First-principles data

Crystal, Space group, System, Theory, Remark, Substitution energy [eV]
TiWAl6, C2/m, "hafnium incorporated on the titanium sublattice (Hf_Ti), 1 in 6", vdW-DF-cx, doubtful: it includes the strain energy of another functional's geometry, 0.22
pyrite-type palladium diselenide, -, "cadmium incorporated on the palladium sublattice (Cd_Pd), 1 in 8", hybrid DFT (HSE06), doubtful: it includes the strain energy of another functional's geometry, -0.16
Ba2MgSbO6, Fm-3m, "manganese incorporated on the antimony sublattice (Mn_Sb), 1 in 4", DFT (r2SCAN), "doubtful: the cells may be in different spin or electronic states, so their differences needn't come from the stated change", 0.60
BaZn2AlSn, I4mm, "indium incorporated on the aluminum sublattice (In_Al), 1 in 5", DFT (PBEsol), -, -0.18
molybdenum monoboride, C2/c, "gold incorporated on the molybdenum sublattice (Au_Mo), 1 in 14", r²SCAN-L, doubtful: it includes the strain energy of another functional's geometry, 3.66
Y4SiGeS2, I-4m2, "bismuth incorporated on the germanium sublattice (Bi_Ge), 1 in 4", DFT (r2SCAN), -, 0.28
Nb3V8Mo, P3m1, "Ta substituting for Nb (next to 4 Nb and 12 V), 1 in 9", DFT (PBEsol), -, -0.22
NbMoSn4, I4/mcm, "lead incorporated on the tin sublattice (Pb_Sn), 1 in 16", DFT (PBEsol), -, 0.64
Mg6InAl, P4/mmm, "cadmium incorporated on the magnesium sublattice (Cd_Mg) (next to 4 In and 8 Mg), 1 in 24", hybrid DFT (HSE06), -, -0.02
ZrIr2Pd, P4/mmm, "hafnium incorporated on the zirconium sublattice (Hf_Zr), 1 in 8", DFT (r2SCAN), -, -0.16
D024 TiPd3, P63/mmc, "Na substituting for Ti (site 2 of 2), 1 in 12", DFT (r2SCAN), -, 1.38
Sr2PdGa10, I4/mmm, "sodium incorporated on the strontium sublattice (Na_Sr), 1 in 4", BEEF-vdW, doubtful: it includes the strain energy of another functional's geometry, 1.52
Ru3Co5Si8, R3, "platinum incorporated on the cobalt sublattice (Pt_Co) (next to 7 Si), 1 in 10", BLYP, doubtful: it includes the strain energy of another functional's geometry, 0.25
CsCl-type cobalt monosilicide, -, "palladium incorporated on the cobalt sublattice (Pd_Co), 1 in 16", r²SCAN+rVV10, -, 1.45
Au5Ag4In6, Cm, "zinc incorporated on the silver sublattice (Zn_Ag) (site 3 of 4), 1 in 12", hybrid DFT (HSE06), -, -0.56
D024 TiPt3, -, "cadmium incorporated on the platinum sublattice (Cd_Pt) (site 1 of 2), 1 in 24", hybrid DFT (HSE06), -, 1.49
inverse trirutile WV2O6, -, "magnesium incorporated on the tungsten sublattice (Mg_W), 1 in 4", DFT (r2SCAN), doubtful, -1.00
MgCd2STe2, P3m1, "V substituting for Cd (next to 3 S and 1 Te), 1 in 8", DFT (r2SCAN), -, 0.66
Cu2ZnSnS4, I-42m, "Pb substituting for Zn, 1 in 4", DFT (PBEsol), -, 1.74
BeCd3O4, Pmn2_1, "bismuth incorporated on the cadmium sublattice (Bi_Cd) (site 2 of 2), 1 in 12", MS-B86bl, doubtful: it includes the strain energy of another functional's geometry, 0.78
CsMg4P2As, P4/mmm, "germanium incorporated on the arsenic sublattice (Ge_As), 1 in 4", DFT (r2SCAN), -, 2.15
In2Ga3AlSb6, P-4m2, "Ge substituting for Sb (site 1 of 3), 1 in 12", BLYP+D3(BJ), doubtful: it includes the strain energy of another functional's geometry, 0.62
La2Pd3CuAl4, P-4m2, "Li substituting for Pd (4-fold site), 1 in 12", AM05, doubtful: it includes the strain energy of another functional's geometry, 1.78
HgZnTe2, P3m1, "chlorine incorporated on the tellurium sublattice (Cl_Te) (next to 4 Hg), 1 in 16", SevenNet-0 (machine-learned potential), -, -0.84